First-principles data

the second transition state in the aqueous cleavage of the Si-N bond of Si(CH3)2(NH2)-NHSiH3 (a cluster model of SiCN) by HF with H3PO4, 3 further explicit waters, etchant at 1 mol/L, its parts already together, associative path; at this point: H transfer by B3LYP-D4/C-PCM -> Si–N(leaving group) distance 1.807 Å, imaginary frequency magnitude 496 1/cm
a-SiO2 (4.1 OH/nm²), N atom (in a molecule with no bond to the surface; bonded to 2 H and C; accepting an H bond from O, donating 2 H bonds to O) of intact adsorbed tBuNH2, adsorption density 0.69 nm⁻² by r2SCAN ΔSCF on r2SCAN+rVV10 geometries (remark: its lab check passed, but had no case like this; one small patch, and a learned potential made the glass; the surface is metastable, as it has a lower form; at best metastable, as a reacted form is lower) -> N 1s core ionization energy (relative to the vacuum level of the surface with no adsorbate, calibrated using one experimental peak) 404.80 eV
cubic BN, Si substituting for B next to an interstitial H atom, charge +1, spin 1/2, about C3v symmetry, nucleus: Si with 1 H at 1.63 Å and 4 N at 1.70 Å, part of the defect, 1.63 Å from the atom with the most spin by DD-PBE0 on HSE06 geometries (remark: this charge is never the stable one) -> local spin population from Voronoi analysis 0.033 electrons
sapphire (Al2O3), Ca substituting for Al next to an interstitial H atom, charge +1, spin 1/2, about C1 symmetry, nucleus: Al with 6 O at 1.79 to 2.24 Å, 2.24 Å from the atom with the most spin by PBEsol on HSE06 geometries (remark: the isotropic part lacks core polarization) -> a_iso(²⁷Al) -13.4 MHz, ²⁷Al anisotropic hyperfine constant b (A∥ = a + 2b) -0.02 MHz
5L MoSe2 with AbA/CaC/BcB/CaC/AbA stacking, stacking notation starts at the bottom, capitals mark anions by rev-vdW-DF2 (remark: not checked against measurements; sensitive to the choice of valence shells) -> interlayer spacing between layers 1 and 2 from the bottom (nearest atomic planes) 3.155 Å, interlayer spacing between layers 2 and 3 from the bottom (nearest atomic planes) 3.156 Å, interlayer spacing between layers 3 and 4 from the bottom (nearest atomic planes) 3.156 Å, interlayer spacing between layers 4 and 5 from the bottom (nearest atomic planes) 3.155 Å
Te-doped AlN (P63mc, 2.78% of N sites substituted, 1.3×10²¹ cm⁻³), neutral dopant superlattice, lattice fixed at the undoped r2SCAN value, C_s site, without SOC by LAK on r2SCAN geometries (remark: not checked against measurements; one dopant per cell can't show mixed charge states) -> number of mobile carriers per dopant in the bands of the host 0.00
zinc-blende InP (F-43m), Rh on In's site, net spin 2 μB at charge 0 and 3 μB at charge -1 by r2SCAN + one-dimensional multiphonon theory with HSE06 coupling (remark: the spin is unsure; from an extrapolated curve; other routes probably dominate; such values missed their lab check badly, and real capture can be far faster) -> direct nonradiative multiphonon hole capture cross section at T = 300 K, initial charge state -1 5.9e-20 cm²
amorphous In-Ga-Zn oxide (In:Ga:Zn = 1:4:1), O atom (bonded to 2 In and 1 Ga; 3.45 Å from the defect) at an O vacancy (charge +2; the missing O was bonded to 3 Ga; nearest metals Ga at 1.7 Å, Ga at 2.3 Å, Ga at 2.3 Å, Ga at 3.4 Å and Ga at 3.6 Å) by HSE06 on r2SCAN geometries (remark: such values missed their lab check; a learned potential made the glass; the sign means little, as η is near 1) -> ¹⁷O QCC (C_Q) 4.73 MHz